formula	space group	method	electronic DOS at the Fermi energy [per eV per atom]
CaLa2In3Te6	C2/m	r2SCAN+rVV10	0.39
Hf2Ti2N3	C2/m, monoclinic	r2SCAN	0.42